{"compound": "Ti5Co4Al intermetallic", "space_group": "P4/mmm", "system": "-3% biaxial strain in the (110) plane, other dimensions held", "method": "PET-OMat-S (machine-learned potential)", "total energy per atom referenced to zero strain [meV per atom]": 27.57, "average in-plane stress (tensile positive) [GPa]": -11.37}
{"compound": "tetragonal calcium titanium trioxide", "space_group": "I4/mcm", "system": "+2.25% shear strain between [100] and [001]", "method": "r²SCAN", "total energy per atom referenced to zero strain [meV per atom]": 2.131, "σ_shear [GPa]": 2.657}
{"compound": "Ca2Au2Ga3Al intermetallic", "space_group": "Cm", "system": "+3.6% uniaxial strain along [100]", "method": "MACE-MPA-0 (machine-learned potential)", "total energy per atom referenced to zero strain [meV per atom]": 6.748, "axial stress under uniaxial loading (tensile positive) [GPa]": 2.873}
{"compound": "Ga2 In4 S1 Se5", "space_group": "P3m1", "system": "-1.2% uniaxial strain along [1-100]", "method": "PET-MAD-S 1.6+D3(BJ) (machine-learned potential)", "total energy per atom referenced to zero strain [meV per atom]": 0.805, "axial stress under uniaxial loading (tensile positive) [GPa]": -0.815}
{"compound": "Co2NiAg3", "space_group": "P3m1", "system": "+2% biaxial strain in the (0001) plane", "method": "GGA-PBEsol", "remark": "doubtful", "total energy per atom referenced to zero strain [meV per atom]": 10.11}
{"compound": "CsRbH2 (cesium rubidium hydride)", "space_group": "P4/mmm", "system": "+2.4% biaxial strain in the (110) plane", "method": "PET-MAD-S 1.6 (machine-learned potential)", "total energy per atom referenced to zero strain [meV per atom]": 3.028, "average in-plane stress (tensile positive) [GPa]": 0.754}
{"compound": "BaMg2AgSi (barium magnesium silver silicide)", "space_group": "I4mm", "system": "+2% biaxial strain in the (001) plane", "method": "GGA-PBEsol", "total energy per atom referenced to zero strain [meV per atom]": 4.017, "average in-plane stress (tensile positive) [GPa]": 1.367}
{"compound": "C1 Gd2 N2 O2", "space_group": "P-3m1", "system": "+0.8% biaxial strain in the (0001) plane", "method": "SevenNet-l3i5 (machine-learned potential)", "total energy per atom referenced to zero strain [meV per atom]": 1.043, "average in-plane stress (tensile positive) [GPa]": 1.392}
{"compound": "Nb2MoO8", "space_group": "Cmm2", "system": "+3% biaxial strain in the (001) plane, other dimensions held", "method": "PET-OMAD-S (machine-learned potential)", "total energy per atom referenced to zero strain [meV per atom]": 34.66, "average in-plane stress (tensile positive) [GPa]": 12.60}
{"compound": "TaNb3B4 (tantalum niobium boride)", "space_group": "Pm-3m", "system": "+0.8% uniaxial strain along [110]", "method": "PET-MAD-S 1.6 (machine-learned potential)", "total energy per atom referenced to zero strain [meV per atom]": 0.750, "axial stress under uniaxial loading (tensile positive) [GPa]": 2.405}
{"compound": "Ag2GeSiTe4", "space_group": "Fmm2", "system": "+2% uniaxial strain along [001], other dimensions held", "method": "PET-OMat-S (machine-learned potential)", "total energy per atom referenced to zero strain [meV per atom]": 1.315, "axial stress under uniaxial loading (tensile positive) [GPa]": 0.670}
{"compound": "yttrium ruthenate pyrochlore", "system": "-1% biaxial strain in the (001) plane", "method": "MACE-MPA-0 (machine-learned potential)", "total energy per atom referenced to zero strain [meV per atom]": 2.277, "average in-plane stress (tensile positive) [GPa]": -2.988}